polar orthorhombic (Pca21) ZrO2 with Ca on 3.12% of the cation sites and compensating vacancies on 1.56% of the O sites, coherent with the (111) plane of the polar phase at -2% biaxial strain, in its own most stable orientation, one SQS supercell (Zr31CaO63) by HSE06 on r2SCAN+rVV10 geometries (remark: not checked against measurements) → calculated band gap (counting any defect levels) 5.08 eV
P21/c monoclinic phase of ZrO2 with Ce dopants occupying 6.25% of cation sites, 0 GPa, Zr30Ce2O64 quasirandom supercell, single configuration by HSE06 hybrid DFT (remark: not checked against measurements) → calculated band gap (counting any defect levels) 4.21 eV
polar o-phase of Hf0.5Zr0.5O2 (Pca2₁), coherent with the (001) plane of the polar phase at +3% biaxial strain, in its own most stable orientation, one SQS supercell (Hf16Zr16O64) by HSE06 on r2SCAN+rVV10 geometries (remark: not checked against measurements) → calculated band gap 5.63 eV
non-polar orthorhombic (Pbcn) HfO2 with Se on 6.25% of the anion sites, no applied stress or strain, modeled with a Hf32O60Se4 cell by HSE06 on r2SCAN+rVV10 geometries (remark: not checked against measurements) → calculated band gap (counting any defect levels) 4.13 eV
HfO2:Gd,Ti (P21/c monoclinic), Gd on 6.25% and Ti on 3.12% of cation sites, compensating vacancies on 1.56% of O sites, 0 GPa, Hf29Gd2TiO63 quasirandom supercell, single configuration by DFT (PBEsol) (remark: not checked against measurements; 4f levels left out) → calculated band gap (counting any defect levels) 2.68 eV
Te-alloyed polar Pca2₁ ZrO2 with Te on 6.25% of cation sites, cell relaxed to zero stress, single Zr30Te2O64 SQS, lowest-energy polarization inversion path found with no imposed uniformity, 32 f.u. by HSE06 on r2SCAN+rVV10 geometries → calculated band gap (at the transition state) 4.46 eV
a 5-layer stack of WS2 in AbA BcB CbC AcA CbC stacking, sites lettered from the bottom, anions in capitals by rev-vdW-DF2 (remark: not checked against measurements) → calculated band gap 1.08 eV
non-polar Pbcn phase of Hf0.5Zr0.5O2 with 3.12% of the cations replaced by Zn and 1.56% of the O sites vacant for charge compensation, 0 GPa, Zr16Hf15ZnO63 quasirandom supercell, single configuration by DFT (PBEsol) (remark: not checked against measurements) → calculated band gap (counting any defect levels) 3.67 eV
monoclinic (P21/c) Hf0.5Zr0.5O2 with Sr on 3.12% of the cation sites and compensating vacancies on 1.56% of the O sites, clamped to the polar phase's (001) plane at +2% biaxial strain, in its own lowest orientation, one quasi-random Zr16Hf15SrO63 cell by HSE06 on r2SCAN+rVV10 geometries (remark: not checked against measurements) → calculated band gap (counting any defect levels) 5.34 eV
AlN (wurtzite), Ga content 50% of cation sites, 0 GPa, Al24Ga24N48 quasirandom supercell, single configuration by HSE06 hybrid DFT (remark: this method missed its lab check) → calculated band gap (counting any defect levels) 4.33 eV
SrO/BaO superlattice (rock salt, (001) orientation), P4/nmm symmetry, alternating blocks of 2 and 2 cation planes, mechanically free by HSE06 on r2SCAN+rVV10 geometries (remark: not checked against measurements) → calculated band gap 3.53 eV
wurtzite AlN alloyed with Mg and Zr at 8.33% and 8.33% of the cation sites, respectively, (0001) film, +2% biaxial strain, one Al40Mg4Zr4N48 SQS by HSE06 on r2SCAN+rVV10 geometries (remark: this method missed its lab check) → calculated band gap (counting any defect levels) 3.63 eV
zirconium-doped tetragonal-phase HfO2 (P42/nmc), doping level 25% of cation sites, 0 GPa, Hf24Zr8O64 quasirandom supercell, single configuration by HSE06 on r2SCAN+rVV10 geometries → calculated band gap (counting any defect levels) 6.12 eV
monoclinic (P21/c) HfO2 with B on 12.5% of the cation sites and compensating vacancies on 3.12% of the O sites, stress-free, one quasi-random Hf28B4O62 cell by DFT (PBEsol) (remark: not checked against measurements) → calculated band gap (counting any defect levels) 4.00 eV
rutile-type TiO2 with 1 substitutional Pb on the Ti sublattice and 2 interstitial H per 8-formula-unit cell, most stable of the configurations tested, unstressed, monoclinic Cm by r2SCAN+rVV10 (remark: not checked against measurements) → calculated band gap 2.05 eV
Al0.75Sc0.25N (wurtzite), La content 16.7% of cation sites, 0 GPa, Al28Sc12La8N48 quasirandom supercell, single configuration by HSE06 hybrid DFT (remark: this method missed its lab check) → calculated band gap (counting any defect levels) 3.31 eV
polar orthorhombic (Pca21) Hf0.5Zr0.5O2 with Mg on 3.12% of the cation sites and compensating vacancies on 1.56% of the O sites, coherent with the (001) plane of the polar phase at -2% biaxial strain, in its own most stable orientation, one SQS supercell (Zr16Hf15MgO63) by DFT (PBEsol) (remark: not checked against measurements) → calculated band gap (counting any defect levels) 3.71 eV
TiO2:Ba,F (rutile, 1 Ba_Ti + 2 F_O in 16 f.u.), most stable of the configurations tested, unstressed, P1 space group by DD-PBE0 on r2SCAN+rVV10 geometries (remark: not checked against measurements; the rutile cell is partly reconstructed; the rutile cell can't hold a distortion that may lower it) → calculated band gap 3.39 eV
perovskite-phase CaTiO3 with Zr occupying 6 of the Ti sites in 8 formula units, stress-free P21 structure, one SQS configuration by DFT (PBEsol) (remark: not checked against measurements) → calculated band gap 3.32 eV
AlN (wurtzite), Sc content 16.7% of cation sites, (0001) film, +1% biaxial strain, one Al40Sc8N48 SQS by r2SCAN meta-GGA (remark: the same calculation in HSE06 missed its lab check) → calculated band gap (counting any defect levels) 4.08 eV
GaN (wurtzite), Lu content 8.33% of cation sites, 0 GPa, Ga44Lu4N48 quasirandom supercell, single configuration by HSE06 hybrid DFT (remark: this method missed its lab check) → calculated band gap (counting any defect levels) 3.21 eV
polar orthorhombic (Pca21) ZrO2 with In on 6.25% of the cation sites and compensating vacancies on 1.56% of the O sites, stress-free, one quasi-random Zr30In2O63 cell by HSE06 hybrid DFT (remark: not checked against measurements) → calculated band gap (counting any defect levels) 5.03 eV
180° domain wall on the (010) plane of Pca2_1 Zr0.75Hf0.25O2, with the tetragonal pattern reversed and the polar layers in register, which is locally Pbca, cations ordered with one Hf in each 12-atom cell by HSE06 on r2SCAN+rVV10 geometries (remark: not checked against measurements) → calculated band gap (of a single domain, on the supercell's k-mesh) 5.60 eV, calculated band gap (with the walls, on the supercell's k-mesh) 5.54 eV, valence band edge relative to a single domain's -0.01 eV, conduction band edge relative to a single domain's -0.07 eV
wurtzite Al0.75Sc0.25N alloyed with Zn and Si at 8.33% and 8.33% of the cation sites, respectively, cell relaxed to zero stress, single Al28Sc12Si4Zn4N48 SQS, lowest-energy polarization inversion path found with no imposed uniformity, 48 f.u. by HSE06 on r2SCAN+rVV10 geometries → calculated band gap (at the transition state) 3.40 eV
zinc blende AlN with In on 50% of the cation sites, stress-free, one quasi-random Al24In24N48 cell by HSE06 on r2SCAN+rVV10 geometries (remark: this method missed its lab check) → calculated band gap (counting any defect levels) 2.29 eV
rocksalt (RS) Al0.67Sc0.33N supercell with 6.25 substitutional Ca atoms per 100 cation sites and 2.08 compensating vacancies per 100 N sites, 0 GPa, Al29Sc16Ca3N47 quasirandom supercell, single configuration by HSE06 on r2SCAN+rVV10 geometries (remark: this method missed its lab check) → calculated band gap (counting any defect levels) 1.71 eV
rutile-phase TiO2 containing 4 Al and 4 Sb in place of Ti atoms per 8 formula units, most stable configuration found, cell and ions fully relaxed, P-421m symmetry by DD-PBE0 on r2SCAN+rVV10 geometries (remark: not checked against measurements) → calculated band gap 4.38 eV
wurtzite GaN alloyed with Mg and Nb at 25% and 12.5% of the cation sites, respectively, cell relaxed to zero stress, single Ga30Mg12Nb6N48 SQS, lowest-energy polarization inversion path found with no imposed uniformity, 48 f.u. by HSE06 on r2SCAN+rVV10 geometries → calculated band gap (at the transition state) 2.51 eV
layered hexagonal Al0.67Sc0.33N alloyed with La (8.33% of the cation sublattice), flat layers imposed, 0 GPa, Al28Sc16La4N48 quasirandom supercell, single configuration by DFT-LDA (remark: the same calculation in HSE06 missed its lab check) → calculated band gap (counting any defect levels) 1.13 eV
Lu-doped, O-deficient tetragonal ZrO2 (P42/nmc) with Lu on 6.25% of cation sites and compensating vacancies on 1.56% of O sites, coherent with the (111) plane of the polar phase at 0% biaxial strain, in its own most stable orientation, one SQS supercell (Zr30Lu2O63) by r2SCAN+rVV10 (remark: not checked against measurements) → calculated band gap (counting any defect levels) 4.38 eV
monoclinic (P21/c) Hf0.25Zr0.75O2 with Ce on 3.12% of the cation sites, stress-free, one quasi-random Zr24Hf7CeO64 cell by HSE06 hybrid DFT (remark: not checked against measurements) → calculated band gap (counting any defect levels) 4.22 eV
perovskite-phase SrSnO3, (001) layer biaxially strained by -3%, I4/mcm space group by DD-PBE0 on r2SCAN+rVV10 geometries (remark: not checked against measurements) → calculated band gap 4.54 eV